tetragonal MgZr6Al [P4/mmm, tetragonal]; BEEF-vdW; energy of formation -0.1 eV/atom
tetragonal ScAuAg [I4mm, tetragonal], +2% uniaxial strain along [110]; HSE06 (remark: without LO-TO splitting); top optical phonon 218 cm-1
VPbO2 [R-3m], +2% uniaxial strain along [11-20], other dimensions held; r²SCAN (remark: doubtful: the cells may be in different spin or electronic states, so their differences needn't come from the stated change); lowest optical phonon at the zone centre (negative if imaginary) -497.1 cm⁻¹
orthorhombic ordered Hf0.5Ti0.5GeO4 [Cmm2, orthorhombic]; GGA-PBEsol; calculated band gap 1.8 eV
rhombohedral PtAl4Si [R-3m, rhombohedral]; GGA-PBEsol; density of states within about 0.2 eV of the Fermi level 0.306 states/eV per atom
monoclinic CaClI [C2/m, monoclinic], -3% uniaxial strain along [001]; PBEsol+D3; energy relative to the unstrained cell 2.808 meV/atom; uniaxial stress, positive in tension -0.943 GPa
hexagonal Y2CN2O2 [P63/mmc, hexagonal]; r²SCAN; calculated band gap 4.4 eV
LaBiAl2O6 [Imm2]; r²SCAN; energy of formation -2.9 eV/atom
monoclinic GeSeS [P2/m, monoclinic]; LDA (remark: without LO-TO splitting); top optical phonon 349 cm-1
tetragonal Fr2AuCl5 [P4/mmm, tetragonal]; HSE06 (remark: doubtful: it relaxed to a cell whose proportions differ from the given one's by over 8%); volume 38 Å³/atom
CdSb2 [Pna21]; GGA-PBEsol; transverse speed of sound in a polycrystal 1.672 km/s; elastic Debye temperature 170.3 K
Ga2Al5P7 [R3m]; GGA-PBEsol; transverse speed of sound in a polycrystal 4.080 km/s; elastic Debye temperature 494.8 K
cubic Sc3BSn [Pm-3m, cubic]; r²SCAN; shear modulus (Hill average) 74.63 GPa; Young's modulus (Hill average) 174.4 GPa; elastic constant C11 206.3 GPa; elastic constant C12 28.39 GPa; elastic constant C44 66.36 GPa; Poisson's ratio (Hill average) 0.169
hexagonal Sc2NbB6 [P6/mmm, hexagonal]; HSE06; density of states within about 0.2 eV of the Fermi level 0.146 states/eV per atom
tetragonal ordered Cs0.25K0.75H [I4/mmm, tetragonal], +2.4% biaxial strain in the (001) plane; HISS; calculated smallest direct gap 4.008 eV
SnGeSeTe [R3m]; HSE06; calculated band gap 0.7 eV